Calculated properties

With r2SCAN+rVV10//rev-vdW-DF2, we obtain for Ru(cyclo[C(C(CH3)2)CHCHC(CH3)CHCH]) adsorbed on Ru(0001) (remark: the same calculation in rev-vdW-DF2 missed its lab check) a formation energy (against Ru(s), CH4(g) and H2(g)) of 8.45 eV.